| Formula | Symmetry | Case | Theory | Remark | Defect formation energy [eV] |
|---|---|---|---|---|---|
| Ga2Al5As7 | Cm | neutral As interstitial, 42-atom cell, from the pure elements | r²SCAN | - | 3.70 |
| ZrTa2Ir9 | P4/mmm | neutral Ir vacancy (site 4 of 4), 24-atom cell, from the pure elements | AM05 | doubtful: it includes the strain energy of another functional's geometry | 3.40 |
| Y₂HfZrN₄ | P2/m | neutral Hf on the Y site (Hf_Y) (site 2 of 2), relative to the pure elements, supercell of 32 atoms | r²SCAN | - | 0.79 |
| Nb₇Mo₅ | Cmmm | neutral vacancy on the Mo sublattice (V_Mo) (next to 4 Mo and 4 Nb), 24-atom host supercell, Mo-rich regime | HSE | doubtful: it includes the strain energy of another functional's geometry | 4.06 |